Simulation summary

| Compound | Functional | Shortest bond from adsorbate B to surface Ru [Å] | B-B bond length within the adsorbate [Å] |
|---|---|---|---|
| B2* on Ru(0001) | rev-vdW-DF2 | 2.02 | 1.67 |